Computed values

1. Al2TeSe (Ima2, #46): PET-MAD-S 1.6 (machine-learned potential) (remark: doubtful: it relaxed to a cell whose proportions differ from the given one's by over 8%) V/N 26.9 Å3/atom
2. CSi7 (P-4m2, #115), +1.5% uniaxial strain along [110]: GFN1-xTB (tight binding) mean density of states in a window of roughly ±0.2 eV centred on EF 0.035 states/eV per atom, elastic strain energy 1.363 meV per atom, uniaxial stress σ (positive in tension) 1.600 GPa
3. CH3Br (P21/c): HISS+SOC average electron effective mass 1.33 m_0
4. C4H5N3O2 (P1, #1), at 4 GPa: PBEsol+D3(BJ) (remark: doubtful) average electron effective mass 2.27 m_0
5. high cristobalite (silica), +4.5% uniaxial strain along [111]: PBEsol elastic strain energy 21.47 meV per atom, uniaxial stress σ (positive in tension) 9.221 GPa
6. TaPd6Bi (P4/mmm): PBEsol mean density of states in a window of roughly ±0.2 eV centred on EF 0.641 states/eV per atom, shear modulus (VRH average) 51.97 GPa, Young's modulus (Voigt–Reuss–Hill average) 142.0 GPa, second-order elastic constant C11 247.8 GPa, second-order elastic constant C12 153.9 GPa, second-order elastic constant C13 140.6 GPa
7. Cr3Fe (Cmcm), -2.4% biaxial strain in the (001) plane: r2SCAN largest Fe–ligand distance in the first coordination shell 2.829 Å, perpendicular strain ε⊥ along the (001) normal -0.971 %
8. C10H10Au2Cl2N2S2 (P-1, #2): HSE06+D3 V/N 13.8 Å3/atom
9. indium tantalum oxide In4Ta2O11 (P-1, #2): r2SCAN formation energy -2.28 eV atom⁻¹
10. cadmium tin phosphide chalcopyrite, +1.5% biaxial strain in the (001) plane: MS-B86bl computed E_gap 0.59 eV; vs experimental value: unstrained CdSnP2 (chalcopyrite, I-42d): band gap = 1.17 eV (298 K, direct)
11. GePbC (P-3m1, #164): rSCAN mean density of states in a window of roughly ±0.2 eV centred on EF 0.156 states/eV per atom
12. lead cadmium selenide Pb3Cd2Se5 (R-3m, #166), -1% uniaxial strain along [11-20]: PBEsol (remark: doubtful: the gap is so narrow that the bands may be inverted) average electron effective mass 0.16 m_0